| Compound | System | Method | Remark | Computed mean energy of the majority-spin Mn d level in the gap (above the valence band edge) [eV] | Computed bottom of the majority-spin Mn d level in the gap (above the valence band edge) [eV] | Computed top of the majority-spin Mn d level in the gap (above the valence band edge) [eV] | Filling of the majority-spin Mn d level in the gap [%] | Share on Mn of the majority-spin Mn d level in the gap [%] |
|---|---|---|---|---|---|---|---|---|
| 2H-MoSe2 (P63/mmc) with Mn on 4.17% of the Mo sites (6.7×10²⁰ cm⁻³) | bulk layered crystal, periodic array of neutral dopants, at the undoped r2SCAN+rVV10 lattice, site symmetry mm2, no spin-orbit coupling | LAK on r²SCAN+rVV10 geometries | not checked against measurements; another form is close in energy, and other methods may prefer it; the valence band edge is ill-defined | 0.95 | 0.80 | 1.06 | 0.0 | 38 |